DFT results

Compound & Space group & Theory & Static dielectric constant κ \\
\hline
orthorhombic Na2PtS2 & Cmc21 & r²SCAN+rVV10 & 10.0 \\
grumiplucite (Bi2HgS4) & C2/m & r²SCAN+rVV10 & 45.0 \\
monoclinic CsBiO2 & C2/c & r2SCAN meta-GGA & 11.7 \\
triclinic NbSe2I2 & P-1 & r²SCAN+rVV10 & 7.6 \\